TASK run on monoclinic BaS3Sr2 in C2/m finished: orientationally averaged effective hole mass (harmonic average) = 0.670 m0
r2SCAN meta-GGA run on orthorhombic LiS3Ta in Pnma, ε_biax = +3% in the (010) plane, all other strains zero finished: orientationally averaged effective hole mass (harmonic average) = 1.446 m0
SG4 run on orthorhombic Ca3F2Sn in Cmcm, at a pressure of 2 GPa (remark: doubtful) finished: orientationally averaged effective hole mass (harmonic average) = 1.713 m0
vdW-DF2 run on tetragonal NbO6ScSr2 in I4/m (remark: doubtful) finished: orientationally averaged effective hole mass (harmonic average) = 2.190 m0